Simulation summary

Within r2SCAN molecular dynamics, the recoil ejection of H2O from the surface of rearranged form of amorphous SiO2 with free OH, then modified (added HCl: 2.8 per nm²) (kick along the outward normal to the group H2O as a whole, which has no covalent bonds to the surface and whose O lies 0.83 Å below the highest atom, 1.45 nm² cell at 0 K, one trajectory after a recoil of 1.018 eV) (remark: may be off, as the trajectory didn't conserve energy well; a learned potential made the glass) is found to have a normal kinetic energy of H2O at 133.3 fs of 0.37 eV and a normal kinetic energy of H2O at 158.8 fs of 0.31 eV.